| Formula | Space group | Functional | Remark | Result |
|---|---|---|---|---|
| CsBrO3 | R3m | r2SCAN | signs depend on the cell's orientation | second-order non-linear optical coefficient d33 1.31 pm/V; second-order non-linear optical coefficient d31 0.71 pm/V; second-order non-linear optical coefficient d22 -0.11 pm/V |
| MgZn3S4 | P-43m | r2SCAN | signs depend on the cell's orientation | second-order non-linear optical coefficient d14 6.78 pm/V |
| BaCaMgAsP | Cmc21 | r2SCAN | signs depend on the cell's orientation | second-order non-linear optical coefficient d33 -42.1 pm/V; second-order non-linear optical coefficient d31 -4.23 pm/V; second-order non-linear optical coefficient d32 -0.48 pm/V |
| Li3GaSiO5 | Pna21 | r2SCAN | signs depend on the cell's orientation | second-order non-linear optical coefficient d33 -0.60 pm/V; second-order non-linear optical coefficient d32 0.15 pm/V; second-order non-linear optical coefficient d31 -0.14 pm/V |
| AgIn4AlSe8 | P-42m | r2SCAN | signs depend on the cell's orientation | second-order non-linear optical coefficient d14 -39.1 pm/V |
| InGa3N4 | P-43m | r2SCAN | signs depend on the cell's orientation | second-order non-linear optical coefficient d14 1.51 pm/V |
| PtSi3P2 | P1 | r2SCAN | signs depend on the cell's orientation | second-order non-linear optical coefficient d16 -72.9 pm/V; second-order non-linear optical coefficient d12 -35.5 pm/V; second-order non-linear optical coefficient d14 32.2 pm/V; second-order non-linear optical coefficient d32 15.6 pm/V; second-order non-linear optical coefficient d11 14.8 pm/V; second-order non-linear optical coefficient d33 -10.4 pm/V |
| Mg4TeSe3 | R3m | r2SCAN | signs depend on the cell's orientation | second-order non-linear optical coefficient d33 5.39 pm/V; second-order non-linear optical coefficient d22 3.80 pm/V; second-order non-linear optical coefficient d31 -2.88 pm/V |